At the WC level, tetragonal Cs2PtF4Cl2 [I4/mmm, #139] (remark: without LO-TO splitting) shows a highest Γ-point phonon frequency of 554 cm⁻¹.